| Compound | System | Functional | Remark | Result |
|---|---|---|---|---|
| Al(C2H5)3(ads) on θ-CuAl2(001) (Al-term., 6.2 C2H5/nm² preadsorbed) | surface cell area 1.46 nm² | rev-vdW-DF2 | the surface itself rearranges | intra-adsorbate Al–C bond length 1.98 Å; intramolecular C–C bond length of the adsorbed species 1.54 Å |
| AlH2Cp adsorbed on Al/Co-terminated CoAl(110) | - | rev-vdW-DF2 | - | intra-adsorbate Al–C bond length 2.19 Å; longest Al-H bond length in the adsorbate 1.97 Å |
| Al(N(CH3)2)Cp adsorbed on Al/Ir-terminated IrAl(110) | - | rev-vdW-DF2 | - | intra-adsorbate Al–C bond length 2.18 Å; max. C-C bond length (adsorbate) 1.52 Å |